Calculated properties

a mean-field microkinetic model on r²SCAN+rVV10//rev-vdW-DF2 (worse than guessing on published processes) predicts that Ru thermal ALD on Ru(0001) with RuH2(PF3)4 as the precursor and H2 as the co-reactant (doses: 10 Pa for 2 s then 100 Pa for 10 s, with 5 s purges) (remark: this model missed its lab check; unlimited, CVD-like growth from an endless supply of gas, with solid Ru2P favoured; the precursor alone deposits more if its residues can form a compound; not yet steady) has a net Ru growth per cycle at 300 °C of 0.22 atoms/nm².